According to r²SCAN, Y2CuAu (P21/m) has a resistivity times mean free path along worst axis of 20.7 ×10⁻¹⁶ Ω m².
According to r²SCAN, YbAl₃ (ytterbium trialuminide) (Pm-3m) has a permittivity at 633 nm (ε1) of 8.0 and a permittivity at 633 nm (ε2) of 33.
At the r²SCAN+rVV10 level, C₁₃H₁₅CuN₃O₅ (Pc) shows an elastic constant (C44) of 7.0 GPa, an elastic constant (C55) of 15.8 GPa, an elastic constant (C66) of 4.0 GPa, an elastic constant (C15) of 12.6 GPa, an elastic constant (C25) of 3.1 GPa and an elastic constant (C35) of 10.9 GPa.
According to GW (G₀W₀@r²SCAN), CaMnS₂O₈ (C2/m) has a computed band gap of 7.44 eV.
According to r²SCAN+rVV10, VAgK₂Se₄ (Fddd) has a hole mass (along a) of 0.66 m_e, a hole mass (along b) of 1.3 m_e and a hole mass (along c) of 2.2 m_e.
According to r²SCAN, Sr2AgF6 (P-1) has a bulk modulus of 59 GPa.
According to HSE, Sr2ScAlSe5 (Cmc21) has a computed least direct gap of 2.55 eV, a computed band gap with spin-orbit coupling of 2.29 eV and a computed least direct gap with spin-orbit coupling of 2.43 eV.
According to r²SCAN, Sn₂ScCa (Amm2) has a states at Fermi level with spin-orbit coupling of 0.68 per eV per atom.
According to r²SCAN, Al₇Ir₅Y₆ (P6₃/mcm) has an interband ε2 (0.5 eV) of 64, an interband ε2 (0.75 eV) of 44, an interband ε2 (1 eV) of 25, an interband ε2 (1.25 eV) of 23, an interband ε2 (1.5 eV) of 24 and an interband ε2 (2 eV) of 21.
According to r²SCAN, Cu2IrIn (P4/mmm) has a mean Bader basin volume (Cu) of 11.9 Å³, a mean Bader basin volume (Ir) of 19.2 Å³ and a mean Bader basin volume (In) of 14.2 Å³.
At the r²SCAN level, tetragonal erbium disilicide shows an electrons per atom (filled shells, Er 5d) of 2.3, a band centre from the Fermi level (filled shells, Er 5d) of -3.27 eV, an electrons per atom (filled shells, Si 3p) of 2.9 and a band centre from the Fermi level (filled shells, Si 3p) of -4.46 eV.
At the r²SCAN level, In₃Ni₂Ti₃ (P-62m) shows a shear modulus of 63.4 GPa, a Young's modulus of 162 GPa, a Poisson ratio of 0.28, a density of 7.52 g/cm³, a hydrostatic bulk modulus of 123 GPa and a universal anisotropy index of 0.09.
According to r²SCAN, Ta₂RaRb₂O₇ (I4/mmm) has a mean Bader basin volume (Rb) of 24.5 Å³, a mean Bader basin volume (Ra) of 22.7 Å³, a mean Bader basin volume (Ta) of 9.3 Å³ and a mean Bader basin volume (O) of 13.9 Å³.
At the r²SCAN+rVV10 level, PbS (lead sulfide) (P6₃mc) shows a nearest neighbours (Pb–S) of 2.85 Å.
According to r²SCAN, UPt₃Rb₂S₆ (Fmmm) has a magnetisation of 0.076 T.
At the r²SCAN level, MgTaB4 (P6/mmm) shows a mean Bader basin volume (Mg) of 5.0 Å³, a mean Bader basin volume (Ta) of 11.5 Å³ and a mean Bader basin volume (B) of 9.9 Å³.
At the r²SCAN level, Au₂Ho₅Sb (I4/mcm) (remark: metallic, and in good metals electrons carry most of the heat) shows a bulk over shear modulus of 2.53, a longitudinal sound speed of 3.20 km/s, a transverse sound speed of 1.63 km/s, a mean sound speed of 1.83 km/s, a Debye temperature of 184 K and a minimum lattice thermal conductivity of 0.41 W/(m K).
At the r²SCAN+rVV10 shifted to the HSE06 gap level, C6H16N6NiS2 (P-1) shows an onset of direct absorption at 1 per μm of 3.62 eV, a computed onset above band gap of 0.17 eV, an onset of direct absorption at 10 per μm of 5.25 eV, a direct absorption at 589 nm of 0.00 per μm and an efficiency of an ideal solar cell 0.5 μm thick by direct absorption of 0.7 %.
At the r²SCAN+U+rVV10 level, Fe₂MgRbBr₈ (P1) shows a net magnetic moment of 0.08 μB/atom.
According to r²SCAN, Zr₃Hf₃Sc (P6₃/m) has a mean interband ε2 from 800 to 2500 nm of 40.
At the r²SCAN level, Ti2ZnN (Cmcm) shows an absorption of a small sphere in water (400 to 700 nm) of 16 μm²/μm³ and an absorption of a small sphere in water (700 to 1350 nm) of 5.0 μm²/μm³.
According to r²SCAN, Be₂CeLiH₈ (P-3) has a nearest neighbours (Be–H) of 1.41 Å, a nearest neighbours (Li–H) of 1.92 Å and a nearest neighbours (Ce–H) of 2.36 Å.
At the r²SCAN level, Na2Be2Si3O9 (Pnma) shows a distance to the next valence band of 0.00 eV.
According to r²SCAN, Zn₅CuLa₆ (Immm) has a net magnetic moment of 0.00 μB/atom.